We ran rev-vdW-DF2 on the reaction Ru(CH2CHCHCH2)(PhEt)* → Ru(cyclo[C(CH2CH2)CHCHCHCHCH])(CH2CHCHCH2)* + H* on Ru(10-15) precovered with 1.2 PhEt per nm² (1.69 nm² cell, PhEt: ethylbenzene) (remark: this method missed its lab check on clean surfaces' barriers; the barrier may be too high, as the path starts above the reactants' lowest state) and found that its apparent activation energy relative to the gas-phase reactant is -4.01 eV.